Computed values

Calculations on Ag1 In1 in No. 156 (+2.4% biaxial strain in the (0001) plane, other dimensions held) with r²SCAN yield a mean nearest-neighbor separation of 2.959 Å, a d_min(In–first shell) of 2.980 Å and a d_max from In to its first coordination shell of 3.297 Å.

With WC, we obtain for Ga1 In1 S2 in No. 123 a calculated VBM–CBM gap of 0.00 eV.

With GGA-PBEsol, we obtain for Al2 Ga4 N3 P3 in No. 156 (+2% biaxial strain in the (0001) plane) an a-axis length of 3.550 Å, a lattice parameter c of 17.13 Å, a ρ of 4.156 g/cc, a mean nearest-neighbor separation of 2.073 Å, a d_min(Al–first shell) of 1.881 Å and a d_max from Al to its first coordination shell of 2.098 Å.

With GGA-PBE, we obtain for Sr3NiBi3 in Cmce a magnetic moment of 0.00 Bohr magnetons per atom.